Computed values

When the exchange of a solute Cu atom with a neighboring Ag vacancy in cubic metallic silver (Ag) in Fm$\bar{3}$m (d = 2.9 Å, Δ(x, y, z) = (0, 0.5, 0.5) in fractional coordinates) is calculated with r²SCAN (remark: not checked against measurements), the migration energy E$_m$ is 0.56 eV.

When the reaction Co(CH2CCH2)(CO)* → Co(CH2CCH2)* + CO* on Co(0001) is calculated with r2SCAN+rVV10//rev-vdW-DF2 (remark: the same calculation in rev-vdW-DF2 missed its lab check), the activation energy from the adsorbed reactant is 0.41 eV.